At the r²SCAN level, ordered LuTe$_{0.5}$S$_{0.5}$ (space group P6$_3$/mmc, hexagonal) shows a calculated band-gap energy of 0.0 eV. According to GGA-PBEsol, PdPtCo$_2$ (space group P4/mmm, tetragonal) (in the ferromagnetic phase) has a calculated band-gap energy of 0.0 eV. According to r²SCAN, TiTe3 (space group P4/mmm) has a calculated band-gap energy of 0.0 eV. At the r²SCAN level, CuBaO$_2$ (space group Cmmm, orthorhombic) ([010] axis strained uniaxially by +1.6%) shows a calculated band-gap energy of 0.0 eV. According to WC, Ni$_5$Cr (space group P4/mmm, tetragonal) has a calculated band-gap energy of 0.0 eV. At the DFT-LDA level, SnVS$_3$Se (space group Pm, monoclinic) shows a calculated band-gap energy of 0.0 eV. At the evGW0@r²SCAN level, Sn$_4$Ti$_2$SrBaO$_{12}$ (space group I4mm, tetragonal) (-1% equibiaxial strain in (001)) shows a calculated band-gap energy of 3.2 eV. At the HSE12+SOC level, SnSrS$_3$ (space group Cmcm, orthorhombic) shows a calculated band-gap energy of 1.5 eV. According to GGA-PBEsol, AgPd$_2$Cr (space group P4/mmm, tetragonal) (pressurized to 4 GPa) has a calculated band-gap energy of 0.0 eV. According to optB88-vdW, C$_2$N$_2$O$_6$S$_2$ (space group C2/c, monoclinic) (pressurized to 6 GPa) has a calculated band-gap energy of 3.6 eV. According to AM05, CoRh$_2$Ta (space group Ama2, orthorhombic) has a calculated band-gap energy of 0.0 eV. According to vdW-DF, H$_4$ZnO$_2$F$_2$ (space group C2/m, monoclinic) has a calculated band-gap energy of 4.4 eV. At the r²SCAN+SOC level, W$_3$As$_4$ (space group I4/mmm, tetragonal) (cell parameters taken from W$_3$Si$_4$) shows a calculated band-gap energy of 0.0 eV. According to HSE, Sc$_2$La$_4$O (space group I4/mmm, tetragonal) has a calculated band-gap energy of 0.0 eV. According to DD-RSH-CAM, In$_2$AsPO$_6$ (space group R3m, rhombohedral) has a calculated band-gap energy of 4.7 eV. At the r²SCAN level, NiCoFe$_2$Mn (space group P4mm, tetragonal) shows a calculated band-gap energy of 0.0 eV. According to LDA (VWN), Al$_6$Cu (space group C2/m, monoclinic) has a calculated band-gap energy of 0.0 eV. According to HSE, CdGeTeO$_6$ (space group P$\bar{3}$1c, trigonal) has a calculated band-gap energy of 3.8 eV. At the DSH level, LuCl$_3$ (space group Pmmn, orthorhombic) shows a calculated band-gap energy of 7.0 eV. At the PBEsol+DMFT level, AlFeMn$_{14}$ (space group Amm2, orthorhombic) shows a calculated band-gap energy of 0.0 eV. According to GW (G0W0 from r²SCAN), Na$_6$Si$_2$O$_7$ (space group P2/c, monoclinic) (-1% equibiaxial strain in (001)) has a calculated band-gap energy of 6.1 eV. According to HSE12s, Al$_4$V (space group I4/m, tetragonal) has a calculated band-gap energy of 0.0 eV. According to HSEsol, HgZnSeTe (space group Pmm2, orthorhombic) has a calculated band-gap energy of 0.6 eV. According to HSE, V2MoSe4Te2 (space group P3m1) has a calculated band-gap energy of 0.0 eV.